Crystal & Space group & Case & Functional & Elastic Debye temperature [K] \\
\hline
TaLi3S3Te & R3m, #160 & - & GGA-PBEsol & 150.6 \\
FeB-type HfSi & - & - & HSE & 415.6 \\
BiCsS2 & R3m, #160 & - & GGA-PBEsol & 205.0 \\
InV3 & P4/mmm, #123 & at the lattice parameters of Nb3In & GGA-PBEsol & 288.9 \\